DFT results

Task: estimate the DD-PBE0 on HSE06 geometries result for lanthanum-site chromium in hexagonal La2O3 (No. 164) (charge -1, spin 2, about C1 symmetry, nucleus: La with 7 O at 2.34 to 2.96 Å, 3.98 Å from the atom with the most spin) (remark: hardly checked against measurements for such a metal; the isotropic part lacks core polarization).
Answer: ¹³⁹La Fermi contact hyperfine coupling 2.52 MHz and ¹³⁹La dipolar hyperfine term A_dip (A∥ = A_iso + 2A_dip) 0.21 MHz

Q: What does PBEsol give for the band of the O-H stretch of OH bonded to Hf and Mo (one mode per cell) at the reacting site after the step O-MoF5* + H2O → O-MoF4(OH)* + HF (earlier: MoF6 binds at O-H and loses F as HF) on hydroxylated m-HfO2(-111) with 2.3 terminal and 2.3 bridging OH groups per nm² (in-plane cell area of 1.3 nm²) (remark: such values missed their lab check in r2SCAN+rVV10; other bonds also changed, which the equation doesn't show; the product may have lower forms)?
A: The harmonic vibrational frequency is 3654 cm-1.

Task: estimate the PBEsol on HSE06 geometries result for aluminum-site manganese in Al1 N1 (-1 charge state, S = 5/2, near-C3v symmetry).
Answer: summed spin population Σρ(Al) 0.20 electrons, summed spin population Σρ(Mn) 4.29 electrons and summed spin population Σρ(N) 0.51 electrons

Q: What does r2SCAN with HSE06 band edges give for scandium-site palladium in ordered Sc0.125Al0.875N (No. 8) (ordered structure, atoms exchanged with the bulk elements) (remark: not checked against measurements)?
A: The formation energy (E_F = E_g/2) is 7.18 eV and the favoured charge state with the Fermi energy at the middle of the band gap is 0.00 e.

Task: estimate the HSE06 result for hafnium-site manganese in ordered Hf0.5Zr0.5O2 (No. 7) (polar orthorhombic phase, Hf and Zr in alternate (001) planes, charge +1, spin 2, about C1 symmetry, nucleus: O with 1 Mn at 1.97 Å, 1 Zr at 2.41 Å and 1 Hf at 2.51 Å, 1.97 Å from the atom with the most spin) (remark: a state with opposed spins is lower; the ground state is unsure).
Answer: PAW-sphere p spin population of the atom 0.649 electrons

Task: estimate the optB88-vdW on rev-vdW-DF2 geometries result for an ordered monolayer of the thiol C7H8S (R-SH → RS* + ½ H2, R = benzyl) on clean copper (100) surface (remark: this kind of calculation missed its lab check; without the metal adatoms that real thiolates bind).
Answer: SAM packing density with the lowest energy per adsorbate (3.94 vs 4.51 vs 5.26) 3.94 molecules/nm²

Q: What does rev-vdW-DF2 give for the band of the antisymmetric N-H stretch of NH2 bonded to Hf (2 modes per cell) at the reacting site after the step N-Hf(NH2)(NEtMe)2* + NH3 → N-Hf(NH2)2(NEtMe)* + HNEtMe (earlier: Hf(NEtMe)4 binds at N-H and loses NEtMe as HNEtMe, then NH3 replaces the grafted group's NEtMe with NH2, releasing HNEtMe) on β-Si3N4(0001) with 6.0 NH2/nm² and 6.0 NH/nm² (in-plane cell area of 1.5 nm²) (remark: such values missed their lab check in r2SCAN+rVV10; the product may have lower forms)?
A: The mean harmonic wavenumber weighted by IR intensity is 3479 cm-1.

Task: estimate the PBEsol result for Si diffusion along the Σ5 (310)[001] symmetric tilt grain boundary in fcc Ir (remark: the same calculation in r2SCAN missed its lab check).
Answer: migration energy of the Si–vacancy pair on Ir sites along [001] 1.44 eV, migration energy of the Si–vacancy pair on Ir sites along [1-30] 1.68 eV, energy barrier for Si interstitial or interstitialcy migration along [001] 1.96 eV and energy barrier for Si interstitial or interstitialcy migration along [1-30] 2.26 eV

Task: estimate the r2SCAN+rVV10 result for Ca-doped SrTiO3 perovskite (4 Ca replacing Sr per 8 f.u.) (single quasi-random structure, (111) layer under +2% equibiaxial strain, sp. gr. P1) (remark: not checked against measurements).
Answer: mean strontium–ligand distance 2.703 Å, shortest Sr bond length 2.478 Å, Sr-site ECoN 10.2, maximum Sr displacement from the ideal position 0.16 Å, mean calcium–ligand distance 2.527 Å and shortest Ca bond length 2.351 Å

Q: What does r2SCAN give for O1 Zn1 (No. 186) (B4 structure, compression ∥ [0001], uniaxial stress state)?
A: The small-strain Young's modulus is 146 GPa.

Task: estimate the r2SCAN+rVV10 on rescaled r2SCAN geometries result for C trapped at a vacancy of Zr in B2 Zr1 (No. 191) (C with 3 B in its first shell, host B relaxed away from lattice positions, Zr vacancy formation included, chemical potentials from diamond and elemental Zr) (remark: not checked against measurements).
Answer: solution energy without ZPE correction 8.74 eV

Task: estimate the r2SCAN result for one additional C atom incorporated in an amorphous TaC matrix (in one cell, at the highest saddle of the easiest endless path, with nearby atoms Ta 2.03, Ta 2.04, Ta 2.05, C 2.06, Ta 2.15 Å away, without zero-point energy) (remark: not checked against measurements; exchange with the host's own atoms wasn't searched, and may be easier; for H in metallic glasses such barriers are mostly above the measured ones; a learned potential made the glass).
Answer: apparent activation energy of permeation per atom, diamond reference 2.86 eV and diffusion energy barrier 2.97 eV